[r2SCAN+rVV10] M-phase (P21/c) Hf0.5Zr0.5O2 (110) film with 4 layers of metal ions and vacuum on both sides, bare, with alternating planes of hafnium and zirconium (remark: not checked against measurements; the k-mesh can miss a band edge): average ionization potential of the two surfaces = 6.14 eV, electron affinity χ (two-surface average) = 1.89 eV, computed VBM–CBM gap (counting any surface states) = 4.2 eV
[one-shot HSE06 on r2SCAN+rVV10 orbitals and geometries] free-standing (101) slab of polar orthorhombic (Pca21) ZrO2 with 8 cation layers, polar c axis, +3% in-plane biaxial strain, unpassivated (remark: not checked against measurements; it may have no barrier to the lower form; only metastable; the k-mesh can miss a band edge): ionization potential of the positively poled surface = 6.18 eV, ionization energy (IE) at the face with negative polarization charge = 7.07 eV, χ (P⁺ surface) = 1.47 eV, electron affinity of the negative polar surface = 2.35 eV, computed VBM–CBM gap (counting any surface states) = 4.7 eV
[one-shot HSE06 on r2SCAN+rVV10 orbitals and geometries] a free-standing (100) film of 5 cation layers cut from non-polar orthorhombic (Pbcn) HfO2, indexed on a 4.9 × 5.7 × 5.2 Å cell, bare (remark: not checked against measurements; the k-mesh can miss a band edge): average ionization potential of the two surfaces = 8.46 eV, electron affinity χ (two-surface average) = 2.87 eV, computed VBM–CBM gap (counting any surface states) = 5.6 eV
[r2SCAN+rVV10] freestanding (110)-oriented rutile TiO2 (P42/mnm) film 8 cation layers thick, adsorbate-free (remark: not checked against measurements; the k-mesh can miss a band edge): average ionization potential of the two surfaces = 7.58 eV, electron affinity χ (two-surface average) = 5.28 eV, computed VBM–CBM gap (counting any surface states) = 2.3 eV
[one-shot HSE06 on r2SCAN+rVV10 orbitals and geometries] freestanding (0001)-oriented α-Ga2O3 (corundum structure, R-3c) film 6 cation layers thick, indexed with a = 5.0 Å, b = 5.0 Å, c = 13.4 Å, coverage of 2 H2O per 22 Å² on each surface (remark: this method missed its lab check; some molecules are loosely bound and turn easily; sensitive to the arrangement of H; the k-mesh can miss a band edge): depth of the bulk valence band maximum below the average of the two surface vacuum levels = 8.20 eV
[r2SCAN+rVV10] freestanding (11-20)-oriented α-Al2O3 (corundum structure, R-3c) film 2 cation layers thick, indices based on a 4.8 × 4.8 × 13.0 Å unit cell, bare surfaces (remark: not checked against measurements; it may have no barrier to the lower form; only metastable; the k-mesh can miss a band edge): average ionization potential of the two surfaces = 6.99 eV, electron affinity χ (two-surface average) = 3.35 eV, computed VBM–CBM gap (counting any surface states) = 3.6 eV